* Si dangling bond back-bonded to two C and one O near the SiO2/3C-SiC(001) interface, 0.8 Å into the 3C-SiC from interface 1, total charge 0, reaction: Si• + H2O → Si-OH + H: LC-ωPBE (remark: one path at one site in one model; the bonds that change differ from those named; a higher saddle may be missing; not checked against measurements) forward energy barrier 2.59 eV